Calculated properties

With r2SCAN+rVV10, we obtain for GeBi₂Sb₂S₇ (space group P3̄m1) (remark: without LO-TO splitting) an ω_max(Γ) of 282 cm⁻¹.
Calculations on C10H12O8 (space group P-1) (at 3 GPa) with rVV10 (remark: without LO-TO splitting) yield an ω_max(Γ) of 3155 cm⁻¹.
With PET-OMat-S (machine-learned potential), we obtain for TiIrCuIn (space group F-43m) (remark: without LO-TO splitting) an ω_max(Γ) of 198 cm⁻¹.
With PBEsol, we obtain for ScRhH6 (space group R-3m) (remark: without LO-TO splitting) an ω_max(Γ) of 1995 cm⁻¹.
With PBEsol, we obtain for BaCaTaNbO₆ (space group F4̄3m) (remark: without LO-TO splitting) an ω_max(Γ) of 773 cm⁻¹.
Calculations on PuS (space group Pm-3m) with PBEsol (remark: without LO-TO splitting) yield an ω_max(Γ) of 181 cm⁻¹.
Calculations on Ta₂Mn₃Au (space group P6₃/mmc) with PBEsol (remark: without LO-TO splitting) yield an ω_max(Γ) of 328 cm⁻¹.
With HSE06, we obtain for Mg₄AuCu₂Al (space group C2/m) (remark: doubtful; without LO-TO splitting) an ω_max(Γ) of 295 cm⁻¹.
With LDA, we obtain for Cr₂Ir₂Co₂GaSi (space group P4̄m2) (remark: without LO-TO splitting) an ω_max(Γ) of 350 cm⁻¹.
Calculations on SrTe₃ (space group P4̄2₁m) with GAM (remark: without LO-TO splitting) yield an ω_max(Γ) of 161 cm⁻¹.
With PET-OMat-S (machine-learned potential), we obtain for CoHfF6 (space group R-3) (remark: without LO-TO splitting) an ω_max(Γ) of 653 cm⁻¹.
With MACE-MPA-0 (machine-learned potential), we obtain for CsRbAgBi (space group P2₁/m) (remark: without LO-TO splitting) an ω_max(Γ) of 158 cm⁻¹.